Computed values

MS2 run on fluorite-type SrCl₂ in Fm-3m finished: formation enthalpy = -2.66 eV per atom; vs experiment: formation enthalpy = -828.9 kJ/mol (cubic, 298 K)
r²SCAN run on rutile TiO2 in P42/mnm finished: formation enthalpy = -3.31 eV per atom; vs experiment: formation enthalpy = -944.75 kJ/mol, or -3.2639 eV/atom (rutile, 298.15 K, oxygen combustion calorimetry)
OFR2 run on L12-ordered Mn₃Ir finished: formation enthalpy = -0.25 eV per atom
GGA-PBEsol run on vacancy-ordered double perovskite Cs₂SnI₆ finished: formation enthalpy = -0.91 eV per atom
revTPSS run on La₂O₂Te in I4/mmm finished: formation enthalpy = -3.07 eV per atom
GGA-PBEsol run on rock-salt ThC in Fm-3m finished: formation enthalpy = -0.26 eV per atom; vs experiment: formation enthalpy = -29.6 kcal/mol (298.15 K, combustion calorimetry)
r²SCAN+rVV10 run on MnP-type NiSi in Pnma finished: formation enthalpy = -0.49 eV per atom; vs experiment: formation enthalpy = -20.6 kcal/mol (298 K)
optB88-vdW run on PbO-type FeTe finished: formation enthalpy = -0.04 eV per atom
revPBE run on KF in Fm-3m finished: formation enthalpy = -2.62 eV per atom; vs experiment: formation enthalpy = -134.5 kcal/mol (from solid metal and gaseous halogen)
HSE06+D3 run on TiOBr in Pmmn finished: formation enthalpy = -2.38 eV per atom
GGA-PBE run on BeAl₆O₁₀ in P2₁/c finished: formation enthalpy = -2.96 eV per atom; vs experiment: BeAl6O10 (phase not stated): formation enthalpy = -1344.9 kcal/mol, or -3.4306 eV/atom (298 K)
rVV10 run on KCu₄AsS₄ in P2₁ finished: formation enthalpy = -0.40 eV per atom
r²SCAN run on ilmenite NaBiO3 in R-3 finished: formation enthalpy = -1.26 eV per atom
LDA run on UB₄ in P4/mbm finished: formation enthalpy = -0.47 eV per atom; vs experiment: formation enthalpy = -58.7 kcal/mol (298 K)
vdW-DF-cx run on Lu₅Si₃ in P6₃/mcm finished: formation enthalpy = -0.74 eV per atom
r²SCAN+rVV10 run on CsCeCdSe3 in Cmcm finished: formation enthalpy = -1.61 eV per atom
PBE+D3 run on ZnAs in Pbca finished: formation enthalpy = -0.10 eV per atom
PBE+D3 run on MnPd in Pm-3m finished: formation enthalpy = -0.27 eV per atom
PBE0 run on antifluorite K₂Se finished: formation enthalpy = -1.22 eV per atom; vs experiment: formation enthalpy = -373 kJ/mol (CaF2 structure (C1), 298 K)
PBE+D3 run on Ta4AlC3 in P63/mmc finished: formation enthalpy = -0.62 eV per atom
PET-MAD (a learned potential that was trained on r²SCAN), at its own relaxed structure and not DFT's run on claudetite (As₂O₃) finished: formation enthalpy = -1.25 eV per atom; vs experiment: formation enthalpy = -313 kcal/mol for As4O6 (monoclinic, 298 K)
optB88-vdW run on RbTiO(PO₄) in Pna2₁ finished: formation enthalpy = -2.82 eV per atom
BEEF-vdW run on HfAu in P4/nmm finished: formation enthalpy = -0.49 eV per atom
LAK run on Bi₂ZnB₂O₇ in Pba2 finished: formation enthalpy = -1.95 eV per atom